First-principles data

At the HSE level, tetragonal ZrPTe (P4/nmm) shows a computed VBM–CBM gap of 0.00 eV.
According to r²SCAN, orthorhombic TlBa$_{2}$LaCu$_{2}$O$_{7}$ (Pmm2) has a computed VBM–CBM gap of 0.38 eV.